{"compound": "tetragonal HHf4Sb2", "space_group": "I4/mmm", "method": "DFT-r2SCAN", "ρ [g/cm3]": 11.99, "E_hull (compound itself excluded from the hull) [meV per atom]": 42, "crystal binding energy relative to isolated atoms [eV per atom]": 5.19, "Fermi-level density of states [per eV per atom]": 0.34}
{"compound": "NiAs-type BiRh", "method": "DFT-r2SCAN", "calculated energy band gap [eV]": 0.00, "experiment": "band gap = 0 eV (B8_1, a metal, no gap)"}